Zr2NbC2N [P-3m1], (10-10) surface, 11.2 Å film; PET-OMAD-S (machine-learned potential); E_surf 3.5 J/m^2
Ga2Al3P4As [R3m], (11-20) surface, 7.9 Å film; PET-OMat-S (machine-learned potential); E_surf 0.8 J/m^2
TiHfSi2(0 1 0) [Pmc21, orthorhombic], 10.2 Å film; r2SCAN meta-GGA (remark: doubtful: it includes the strain energy of another functional's geometry); E_surf 2.5 J/m^2
bcc Li(1 1 0), 9.7 Å film; DFT (PBE); E_surf 0.5 J/m^2
NbW [Cmmm], (010) surface, 20.5 Å film; DFT (PBE); E_surf 2.7 J/m^2
CuAl(0 0 1) [C2/m, monoclinic], 4.3 Å film; DFT-LDA (remark: doubtful: it includes the strain energy of another functional's geometry); E_surf 1.4 J/m^2
Ag2NiPd(1 1 0) [Pmmm, orthorhombic], 6.9 Å film; DFT (PBE); E_surf 1.0 J/m^2
LiNbO3-type TaLiO3(11-20), 5.1 Å film; DFT (PBEsol); E_surf 1.1 J/m^2
PbCd(11-20) [R-3m, rhombohedral], 6.8 Å film; MACE-MPA-0 (machine-learned potential); E_surf 0.3 J/m^2
hexagonal close-packed Re(11-20), 4.1 Å film; r2SCAN meta-GGA (remark: doubtful: it includes the strain energy of another functional's geometry); E_surf 3.5 J/m^2
Pt3Co2Fe(0 1 0) [C2/m, monoclinic], 5.7 Å film; WC (remark: doubtful: it includes the strain energy of another functional's geometry); E_surf 2.8 J/m^2
Cu3Sn [P63/mmc], (0001) surface, 6.5 Å film; PBEsol+D3 (remark: doubtful: it includes the strain energy of another functional's geometry); E_surf 1.7 J/m^2
Heusler Co2MnGa [Fm-3m], (110) surface, 8.0 Å film; DFT (PBEsol); E_surf 2.5 J/m^2
B-Ta2O5(0 0 1), 13.4 Å film; SevenNet-l3i5 (machine-learned potential); E_surf 1.4 J/m^2
Al4CuPt(1 0 0) [I422, tetragonal], 9.1 Å film; PET-OMAD-S (machine-learned potential); E_surf 1.5 J/m^2
S phase (Al2CuMg), (0 0 1) face, 7.0 Å film; DFT (PBEsol); E_surf 1.6 J/m^2
Cs2PtH3F3 [Fmm2], (110) surface, 12.4 Å film; DFT (PBEsol); E_surf 0.2 J/m^2
hcp Ag(11-20), 7.2 Å film; EAM (force field); E_surf 1.0 J/m^2; vs lab value: Ag (Fm-3m): mean surface energy = 1.14 J/m²
B20 NiSi [P213], (001) surface, 4.5 Å film; r2SCAN meta-GGA; E_surf 1.0 J/m^2
MgZnO2 [Pmc21], (010) surface, 11.2 Å film; revPBE+D3(BJ) (remark: doubtful: it includes the strain energy of another functional's geometry); E_surf 1.8 J/m^2
ZnMnTe2(0 0 1) [Pnnm, orthorhombic], 4.2 Å film; DFT (PBE) (remark: doubtful: it includes the strain energy of another functional's geometry); E_surf -0.1 J/m^2
CdO [Fm-3m], (110) surface, 11.7 Å film; DFT (PBEsol); E_surf 1.4 J/m^2; vs lab value: CdO (Fm-3m): mean surface energy = 0.5 J/m² (rough surface enthalpy from heat of dissolution of powder, heat of solution calorimetry)
rock-salt NbC [Fm-3m], (001) surface, 4.5 Å film; r2SCAN meta-GGA (remark: doubtful: it includes the strain energy of another functional's geometry); E_surf 1.6 J/m^2; vs lab value: NbC (Fm-3m): mean surface energy = 2.35 J/m²
BiMg2(0 1 0) [Amm2, orthorhombic], 5.3 Å film; DFT (PBEsol); E_surf 0.6 J/m^2
PtGeSe [Pca21], (100) surface, 6.0 Å film; PET-MAD-S 1.6 (machine-learned potential); E_surf 0.7 J/m^2
γ-MoC(11-20) [P-6m2, hexagonal], 5.8 Å film; PET-OMat-S (machine-learned potential); E_surf 3.4 J/m^2
Zn5SeTe4(11-20) [R3m, rhombohedral], 6.4 Å film; PET-MAD-S 1.6 (machine-learned potential); E_surf 0.4 J/m^2
Sc2O3(11-20) [R3m, rhombohedral], 6.8 Å film; DFT (PBEsol); E_surf 1.2 J/m^2
Li2LuMg(1 1 0) [Fm-3m, cubic], 10.0 Å film; WC (remark: doubtful: it includes the strain energy of another functional's geometry); E_surf 0.8 J/m^2
MgGeP2(0 1 0) [Pna21, orthorhombic], 4.1 Å film; PBE+D3(BJ) (remark: doubtful: it includes the strain energy of another functional's geometry); E_surf 0.8 J/m^2
Pd3Ti2(0 0 1) [Cmcm, orthorhombic], 9.3 Å film; rev-vdW-DF2 (remark: doubtful: it includes the strain energy of another functional's geometry); E_surf 1.8 J/m^2
corundum-type Ti2O3(0001) [R-3c, rhombohedral], 9.3 Å film; MACE-MPA-0 (machine-learned potential); E_surf 1.2 J/m^2